Calculated properties

phosphorus(III) oxide (P2O3) (Cmc21, no. 36)
functional: DD-PBE0
theoretical E_g (direct): 6.831 eV

Zr3TiO8 (P-43m)
functional: DD-r2SCANH
theoretical E_g (direct): 5.585 eV

Lu2Si2Se7 (C2/m, no. 12)
functional: mBJ
theoretical E_g (direct): 1.642 eV

C2F6Hg2O6S2 (P-1, no. 2), at 6 GPa
functional: rMGGAC
theoretical E_g (direct): 3.975 eV